1. Pd3AuZn4 in No. 123, Mössbauer hyperfine parameters of 197Au: r2SCAN meta-GGA Mössbauer quadrupole splitting of gold 0.91 mm/s, electric field gradient Vzz at Au 8.56 ×10²¹ V/m², quadrupole asymmetry parameter for gold 0.00
2. Ti2NbAu in No. 123, Mössbauer hyperfine parameters of 197Au: r2SCAN meta-GGA Mössbauer quadrupole splitting of gold 2.56 mm/s, electric field gradient Vzz at Au 24.2 ×10²¹ V/m², quadrupole asymmetry parameter for gold 0.00
3. BaTiIrO6 in No. 149, Mössbauer hyperfine parameters of 193Ir: r2SCAN meta-GGA Mössbauer quadrupole splitting of iridium 0.28 mm/s, electric field gradient Vzz at Ir 1.81 ×10²¹ V/m², quadrupole asymmetry parameter for iridium 0.35
4. CaAuZn4 in No. 63, Mössbauer hyperfine parameters of 197Au: r2SCAN meta-GGA Mössbauer quadrupole splitting of gold -1.49 mm/s, electric field gradient Vzz at Au -12.7 ×10²¹ V/m², quadrupole asymmetry parameter for gold 0.84
5. BaAu4In2 in No. 139, Mössbauer hyperfine parameters of 197Au: r2SCAN meta-GGA Mössbauer quadrupole splitting of gold 0.85 mm/s, electric field gradient Vzz at Au 7.10 ×10²¹ V/m², quadrupole asymmetry parameter for gold 0.91
6. SrIr4Si2 in No. 136, Mössbauer hyperfine parameters of 193Ir: r2SCAN meta-GGA Mössbauer quadrupole splitting of iridium -2.15 mm/s, electric field gradient Vzz at Ir -14.0 ×10²¹ V/m², quadrupole asymmetry parameter for iridium 0.00
7. Tl2AuInBr6 in No. 1, Mössbauer hyperfine parameters of 197Au: r²SCAN+rVV10 Mössbauer quadrupole splitting of gold -3.57 mm/s, electric field gradient Vzz at Au -33.3 ×10²¹ V/m², quadrupole asymmetry parameter for gold 0.28
8. W2RhIr in Pmmm, 193Ir Mössbauer spectrum: r2SCAN meta-GGA Mössbauer quadrupole splitting of iridium -1.05 mm/s, electric field gradient Vzz at Ir -6.65 ×10²¹ V/m², quadrupole asymmetry parameter for iridium 0.39